formula, space group, system, functional, remark, result
(100)-oriented Ge1 O6 V2 surface, C2/m, 20.6 Å film, r2SCAN, -, magnetization M 0.2 μB per atom
(100)-oriented Hf1 Si1 Ta1 surface, P4/nmm, 5.7 Å film, PET-MAD-S 1.6 (machine-learned potential), -, surface energy per unit area 2.5 J/m2
Li1 Rb1 Se2 Zn1, I-4m2, "Zn_{Li}^0, 25-atom cell, from the pure elements", PET-OMat-S (machine-learned potential), -, defect formation energy 2.1 eV
MnNiGe, Cmcm, -, PBEsol, -, atomic volume 12 A^3/atom
(100)-oriented ordered Cs0.5Li0.5Cl surface, P4/nmm, 12.1 Å film, PBEsol+D3, -, ionisation energy 6.1 eV
Ni1 O2 Rb3, -, "film, in (100) orientation,, about 9 Å thick", PBEsol, doubtful, density of states N(E) averaged over approximately EF ± 0.2 eV 1.004 states/eV per atom; near-EF spin polarization -90.54 %
Al1 P1 S3 Se1, P1, "Co_{Al}, 1 in 6", PBE0, doubtful, computed widest band gap in the vicinity of the Fermi level 1.769 eV
Ba2NH (barium nitride hydride), R3m, "P_{N}, 1 in 7", MACE-MPA-0 (machine-learned potential), -, substitution energy -0.6 eV
(100)-oriented Ag1 Al4 Co2 Ni1 surface, Cmmm, 15.1 Å film, PBEsol, -, surface energy per unit area 2.0 J/m2
ordered W0.5Mo0.5S2, Pc, "two-dimensional structure, 1 layer", r2SCAN+D3(BJ), -, energy of cleavage 0.4 J/m2
TaNb6Co6, R-3m, -, PBEsol, -, softest optical mode frequency at q = 0 (negative if unstable) 84.40 cm^-1
Ga2 In1 P3, Pm, "Se_{P} (site 6 of 6), 1 in 12", HSE06, doubtful: it includes the strain energy of another functional's geometry, substitution energy 0.8 eV